Calculated properties

[GGA-PBEsol] Fe1 Ni6 Pt1 (space group Pmm2), +1.5% biaxial strain parallel to (001): magnetization M = 0.86 μ_B/atom
[GGA-PBE] Nb1 S4 Ti1, sheet, lattice parameters set to NbWS4 values: work function = 6.04 eV
[GGA-PBE] CoPt2Ni (space group Cmmm): lattice parameter a = 5.419 Å, b lattice parameter = 7.335 Å, cell parameter along the c axis = 2.708 Å, mass per unit volume = 15.67 g/cm³, mean nearest-neighbour distance = 2.652 Å
[PBE+D3(BJ)] S1 Sb2 Se1 Te1 (space group R3m), -0.75% biaxial strain parallel to (0001) (remark: without LO-TO splitting): top zone-centre optical mode = 234 cm⁻¹